First-principles data

Compound & Space group & Case & Functional & Remark & Result & experiment \\
\hline
Ga5Al3Sb8 & Amm2 & - & r²SCAN & - & ΔH_f -0.24 eV per atom & - \\
CaBiO2I & I4mm & on the lattice of PbBiO2I & rMGGAC & - & strong optical absorption onset E_onset at 10 μm⁻¹ 3.538 eV; 589 nm reflectivity 14.72 %; 589 nm refractive index 2.245; k (589 nm) 0.000; 193 nm refractive index 2.452; k (193 nm) 1.352 & - \\
rhombohedral HfSeH₂ & R3m & - & GLLB-SC & - & direction-averaged hole mass m_h (harmonic mean) 0.504 m_e & - \\
orthorhombic ScIn₂N₃ & Immm & - & LAK & - & atomic volume 12.6 Å3/atom & - \\
monoclinic MgHg₃S₂Te₂ & Pm & - & r²SCAN & - & average of the 4 shortest interatomic distances from the Hg site 2.699 angstrom & - \\
CsAuF6 & R-3m & -0.5% biaxial strain in the (0001) plane & PBEsol+D3(BJ) & - & atomic volume 17.6 Å3/atom & - \\
BaSr2Pb3Se5S & P1 & - & HSE06 & - & ΔH_f -1.42 eV per atom & - \\
cubic WO₂ & Fm-3m & - & WC & - & density of states within about 0.2 eV of the Fermi energy 1.459 states/eV per atom; avg. Fermi velocity v_F 2.064 10⁵ m/s & - \\
monoclinic Fr₂Na₃Cl₅ & C2/m & - & PBEsol & - & atomic volume 30.3 Å3/atom & - \\
monoclinic MgHg₂Se₃ & Cm & - & HSE06 & - & unit-cell edge length a 4.333 angstrom; cell length b 12.93 angstrom; cell parameter along the c axis 6.079 angstrom; density ρ 6.460 g cm⁻³; mean nearest-neighbor separation 2.612 angstrom; mean separation ⟨d⟩ between selenium and its 4 closest neighbors 2.642 angstrom & - \\
tetragonal MgCu₂In & P4/mmm & - & rev-vdW-DF2 & - & ΔH_f -0.04 eV per atom & - \\
tetragonal RbLi₂CuSe₂ & I4mm & - & PET-MAD-S 1.6 (machine-learned potential) & without LO-TO splitting & top zone-centre optical mode 337 1/cm & - \\
AuPd2In & I4/mmm & - & r²SCAN & - & c-axis resistivity–mean free path product 8.156 10⁻¹⁶ Ω m² & - \\
NiAs-type AuSn & - & - & HSE06 & - & calculated electronic band gap 0.00 eV & band gap = 0 eV (B8_1, a metal, no gap) \\
tetragonal V₂Ru₃In & P4/mmm & - & PBEsol & - & electron-phonon resistivity at 300 K 76.5 uOhm cm & - \\
chalcopyrite BeSiN2 & I-42d & +1.5% biaxial strain in the (100) plane, other dimensions held & r²SCAN & - & E_strain 6.058 meV/atom; avg. in-plane stress (+ = tension) 7.997 GPa & - \\